Calculated properties

## CsBa2Nb3O10 (P4/mmm)
DFT-r2SCAN results
mean Cs Bader volume: 34.9 Å3
mean Ba Bader volume: 20.9 Å3
mean Nb Bader volume: 9.5 Å3
mean O Bader volume: 14.4 Å3